* Rb6Au2I3Br (C2/m): r²SCAN RMS displacement per Cartesian direction of Au atoms at 0 K 5.1 pm, RMS displacement per Cartesian direction of Au atoms at 300 K 20.1 pm
* tetragonal Bi₄I₂Ru (I4/m): r²SCAN RMS displacement per Cartesian direction of Ru atoms at 0 K 3.5 pm, RMS displacement per Cartesian direction of Ru atoms at 300 K 11.6 pm, RMS displacement per Cartesian direction of I atoms at 0 K 5.3 pm, RMS displacement per Cartesian direction of I atoms at 300 K 18.8 pm, RMS displacement per Cartesian direction of Bi atoms at 0 K 3.8 pm, RMS displacement per Cartesian direction of Bi atoms at 300 K 14.2 pm
* MgTa2O6 (P42/mnm): r²SCAN RMS displacement per Cartesian direction of O atoms at 0 K 5.3 pm, RMS displacement per Cartesian direction of O atoms at 300 K 7.2 pm, RMS displacement per Cartesian direction of Mg atoms at 0 K 5.0 pm, RMS displacement per Cartesian direction of Mg atoms at 300 K 7.2 pm, RMS displacement per Cartesian direction of Ta atoms at 0 K 2.8 pm, RMS displacement per Cartesian direction of Ta atoms at 300 K 6.4 pm
* tetragonal AlGaSb₂ (I4̄2d): r²SCAN RMS displacement per Cartesian direction of Al atoms at 0 K 5.4 pm, RMS displacement per Cartesian direction of Al atoms at 300 K 10.3 pm, RMS displacement per Cartesian direction of Ga atoms at 0 K 4.5 pm, RMS displacement per Cartesian direction of Ga atoms at 300 K 10.4 pm, RMS displacement per Cartesian direction of Sb atoms at 0 K 3.9 pm, RMS displacement per Cartesian direction of Sb atoms at 300 K 9.6 pm
* cubic Ba₂O₆TeZn (Fm3̄m): r²SCAN RMS displacement per Cartesian direction of Ba atoms at 0 K 3.4 pm, RMS displacement per Cartesian direction of Ba atoms at 300 K 7.3 pm
* tetragonal BaSrTi₂O₆ (BST 50/50) (I4mm): r²SCAN RMS displacement per Cartesian direction of Ba atoms at 0 K 3.3 pm, RMS displacement per Cartesian direction of Ba atoms at 300 K 6.6 pm
* triclinic Ge₄S₃Se (P1̄): r²SCAN RMS displacement per Cartesian direction of S atoms at 0 K 5.5 pm, RMS displacement per Cartesian direction of S atoms at 300 K 11.5 pm, RMS displacement per Cartesian direction of Ge atoms at 0 K 4.8 pm, RMS displacement per Cartesian direction of Ge atoms at 300 K 12.0 pm, RMS displacement per Cartesian direction of Se atoms at 0 K 4.5 pm, RMS displacement per Cartesian direction of Se atoms at 300 K 11.1 pm
* Cu2HgSiS4 (I-42m): r²SCAN RMS displacement per Cartesian direction of Si atoms at 0 K 4.7 pm, RMS displacement per Cartesian direction of Si atoms at 300 K 8.4 pm, RMS displacement per Cartesian direction of S atoms at 0 K 5.0 pm, RMS displacement per Cartesian direction of S atoms at 300 K 9.5 pm, RMS displacement per Cartesian direction of Cu atoms at 0 K 5.4 pm, RMS displacement per Cartesian direction of Cu atoms at 300 K 12.7 pm
* monoclinic Cu₂ZnSiS₄ (CZSiS) (Pc): r²SCAN RMS displacement per Cartesian direction of Si atoms at 0 K 4.7 pm, RMS displacement per Cartesian direction of Si atoms at 300 K 7.9 pm, RMS displacement per Cartesian direction of S atoms at 0 K 4.9 pm, RMS displacement per Cartesian direction of S atoms at 300 K 8.6 pm, RMS displacement per Cartesian direction of Cu atoms at 0 K 5.2 pm, RMS displacement per Cartesian direction of Cu atoms at 300 K 11.7 pm
* tetragonal Ga₄GeSb₂Se (I4̄2m): r²SCAN RMS displacement per Cartesian direction of Sb atoms at 0 K 3.8 pm, RMS displacement per Cartesian direction of Sb atoms at 300 K 9.6 pm
* trigonal LaO₆SbSn (P312): r²SCAN RMS displacement per Cartesian direction of O atoms at 0 K 5.6 pm, RMS displacement per Cartesian direction of O atoms at 300 K 8.6 pm, RMS displacement per Cartesian direction of Sn atoms at 0 K 3.1 pm, RMS displacement per Cartesian direction of Sn atoms at 300 K 6.7 pm, RMS displacement per Cartesian direction of Sb atoms at 0 K 3.0 pm, RMS displacement per Cartesian direction of Sb atoms at 300 K 6.4 pm
* tetragonal Al₃As₂CuSe₂ (P4̄m2): r²SCAN RMS displacement per Cartesian direction of Se atoms at 0 K 4.2 pm, RMS displacement per Cartesian direction of Se atoms at 300 K 9.3 pm
* schafarzikite-type MgO₄Sb₂: r²SCAN RMS displacement per Cartesian direction of O atoms at 0 K 6.0 pm, RMS displacement per Cartesian direction of O atoms at 300 K 10.4 pm, RMS displacement per Cartesian direction of Mg atoms at 0 K 5.0 pm, RMS displacement per Cartesian direction of Mg atoms at 300 K 8.4 pm, RMS displacement per Cartesian direction of Sb atoms at 0 K 3.6 pm, RMS displacement per Cartesian direction of Sb atoms at 300 K 8.9 pm
* tetragonal AsCsMg (P4/nmm): r²SCAN RMS displacement per Cartesian direction of Mg atoms at 0 K 5.9 pm, RMS displacement per Cartesian direction of Mg atoms at 300 K 10.7 pm, RMS displacement per Cartesian direction of As atoms at 0 K 4.4 pm, RMS displacement per Cartesian direction of As atoms at 300 K 10.1 pm, RMS displacement per Cartesian direction of Cs atoms at 0 K 4.7 pm, RMS displacement per Cartesian direction of Cs atoms at 300 K 13.4 pm
* beta-calcium orthosilicate (P2₁/c): r²SCAN RMS displacement per Cartesian direction of O atoms at 0 K 5.9 pm, RMS displacement per Cartesian direction of O atoms at 300 K 9.3 pm, RMS displacement per Cartesian direction of Si atoms at 0 K 4.1 pm, RMS displacement per Cartesian direction of Si atoms at 300 K 6.6 pm, RMS displacement per Cartesian direction of Ca atoms at 0 K 4.8 pm, RMS displacement per Cartesian direction of Ca atoms at 300 K 8.5 pm
* tetragonal Ag₂AlInTe₄ (I4̄): r²SCAN RMS displacement per Cartesian direction of Te atoms at 0 K 4.2 pm, RMS displacement per Cartesian direction of Te atoms at 300 K 13.0 pm
* Ag2ZnSiSe4 (I-4): r²SCAN RMS displacement per Cartesian direction of Ag atoms at 0 K 5.6 pm, RMS displacement per Cartesian direction of Ag atoms at 300 K 18.7 pm
* AgAlSi3O8 (P-1): r²SCAN RMS displacement per Cartesian direction of Ag atoms at 0 K 5.4 pm, RMS displacement per Cartesian direction of Ag atoms at 300 K 17.2 pm
* half-Heusler ScNiSb (F-43m): r²SCAN RMS displacement per Cartesian direction of Sc atoms at 0 K 4.3 pm, RMS displacement per Cartesian direction of Sc atoms at 300 K 7.0 pm, RMS displacement per Cartesian direction of Ni atoms at 0 K 4.1 pm, RMS displacement per Cartesian direction of Ni atoms at 300 K 7.2 pm, RMS displacement per Cartesian direction of Sb atoms at 0 K 3.3 pm, RMS displacement per Cartesian direction of Sb atoms at 300 K 6.4 pm
* orthorhombic AlInN₂ (Pna2₁): r²SCAN RMS displacement per Cartesian direction of N atoms at 0 K 5.0 pm, RMS displacement per Cartesian direction of N atoms at 300 K 6.5 pm, RMS displacement per Cartesian direction of Al atoms at 0 K 4.2 pm, RMS displacement per Cartesian direction of Al atoms at 300 K 5.9 pm, RMS displacement per Cartesian direction of In atoms at 0 K 3.3 pm, RMS displacement per Cartesian direction of In atoms at 300 K 6.4 pm
* triclinic FeP₄Si₄ (P1): r²SCAN RMS displacement per Cartesian direction of Si atoms at 0 K 4.6 pm, RMS displacement per Cartesian direction of Si atoms at 300 K 6.7 pm, RMS displacement per Cartesian direction of P atoms at 0 K 4.4 pm, RMS displacement per Cartesian direction of P atoms at 300 K 6.5 pm, RMS displacement per Cartesian direction of Fe atoms at 0 K 3.5 pm, RMS displacement per Cartesian direction of Fe atoms at 300 K 5.4 pm
* tetragonal CuInMg₂S₄ (I4̄2m): r²SCAN RMS displacement per Cartesian direction of In atoms at 0 K 4.1 pm, RMS displacement per Cartesian direction of In atoms at 300 K 10.4 pm
* orthorhombic CdGaNO (Pca2₁): r²SCAN RMS displacement per Cartesian direction of N atoms at 0 K 5.1 pm, RMS displacement per Cartesian direction of N atoms at 300 K 7.4 pm, RMS displacement per Cartesian direction of O atoms at 0 K 5.6 pm, RMS displacement per Cartesian direction of O atoms at 300 K 8.9 pm, RMS displacement per Cartesian direction of Ga atoms at 0 K 3.6 pm, RMS displacement per Cartesian direction of Ga atoms at 300 K 6.8 pm
* rhombohedral AlAsCdSe (R3m): r²SCAN RMS displacement per Cartesian direction of Al atoms at 0 K 5.3 pm, RMS displacement per Cartesian direction of Al atoms at 300 K 10.1 pm, RMS displacement per Cartesian direction of As atoms at 0 K 4.2 pm, RMS displacement per Cartesian direction of As atoms at 300 K 9.7 pm, RMS displacement per Cartesian direction of Se atoms at 0 K 4.4 pm, RMS displacement per Cartesian direction of Se atoms at 300 K 11.5 pm
* orthorhombic BrClO₂Sc₂ (Pmm2): r²SCAN RMS displacement per Cartesian direction of Br atoms at 0 K 5.2 pm, RMS displacement per Cartesian direction of Br atoms at 300 K 14.5 pm
* ordered inverse spinel dizinc stannate (P4₁22): r²SCAN RMS displacement per Cartesian direction of O atoms at 0 K 5.3 pm, RMS displacement per Cartesian direction of O atoms at 300 K 7.4 pm, RMS displacement per Cartesian direction of Zn atoms at 0 K 4.1 pm, RMS displacement per Cartesian direction of Zn atoms at 300 K 7.7 pm, RMS displacement per Cartesian direction of Sn atoms at 0 K 3.1 pm, RMS displacement per Cartesian direction of Sn atoms at 300 K 6.2 pm
* MgHgSeS (R3m): r²SCAN RMS displacement per Cartesian direction of Mg atoms at 0 K 6.2 pm, RMS displacement per Cartesian direction of Mg atoms at 300 K 13.0 pm, RMS displacement per Cartesian direction of S atoms at 0 K 5.6 pm, RMS displacement per Cartesian direction of S atoms at 300 K 12.4 pm, RMS displacement per Cartesian direction of Se atoms at 0 K 4.7 pm, RMS displacement per Cartesian direction of Se atoms at 300 K 15.6 pm
* monoclinic O₆PbTi₂ (C2/m): r²SCAN RMS displacement per Cartesian direction of O atoms at 0 K 5.7 pm, RMS displacement per Cartesian direction of O atoms at 300 K 8.4 pm, RMS displacement per Cartesian direction of Ti atoms at 0 K 3.8 pm, RMS displacement per Cartesian direction of Ti atoms at 300 K 6.6 pm, RMS displacement per Cartesian direction of Pb atoms at 0 K 3.1 pm, RMS displacement per Cartesian direction of Pb atoms at 300 K 7.5 pm
* Co3InSnS2 (R-3m): r²SCAN RMS displacement per Cartesian direction of Sn atoms at 0 K 3.9 pm, RMS displacement per Cartesian direction of Sn atoms at 300 K 9.4 pm
* monoclinic H₆Li₂NiSr (C2/m): r²SCAN RMS displacement per Cartesian direction of H atoms at 0 K 14.7 pm, RMS displacement per Cartesian direction of H atoms at 300 K 18.3 pm, RMS displacement per Cartesian direction of Li atoms at 0 K 8.9 pm, RMS displacement per Cartesian direction of Li atoms at 300 K 13.6 pm, RMS displacement per Cartesian direction of Ni atoms at 0 K 5.2 pm, RMS displacement per Cartesian direction of Ni atoms at 300 K 12.1 pm
* orthorhombic AsRhS (Pca2₁): r²SCAN RMS displacement per Cartesian direction of S atoms at 0 K 4.2 pm, RMS displacement per Cartesian direction of S atoms at 300 K 6.0 pm, RMS displacement per Cartesian direction of As atoms at 0 K 3.4 pm, RMS displacement per Cartesian direction of As atoms at 300 K 5.7 pm, RMS displacement per Cartesian direction of Rh atoms at 0 K 3.0 pm, RMS displacement per Cartesian direction of Rh atoms at 300 K 5.3 pm
* rhombohedral MgHfO₃ (magnesium hafnate) (R3c): r²SCAN RMS displacement per Cartesian direction of O atoms at 0 K 5.2 pm, RMS displacement per Cartesian direction of O atoms at 300 K 7.0 pm, RMS displacement per Cartesian direction of Mg atoms at 0 K 4.9 pm, RMS displacement per Cartesian direction of Mg atoms at 300 K 7.1 pm, RMS displacement per Cartesian direction of Hf atoms at 0 K 2.7 pm, RMS displacement per Cartesian direction of Hf atoms at 300 K 5.4 pm